Simulation summary

r2SCAN+rVV10//rev-vdW-DF2 predicts that the reaction MoH2Cp2* → MoH2(cyclo[CCHCHCHCH])(Cp)* + H* on Mo(110) precovered with 4.6 NH per nm² (cell cross-section 1.75 nm^2) (remark: the same calculation in rev-vdW-DF2 missed its lab check on clean surfaces' barriers; the barrier may be too high, as the path starts above the reactants' lowest state) has an E_TS relative to the gas-phase reactant of -3.01 eV.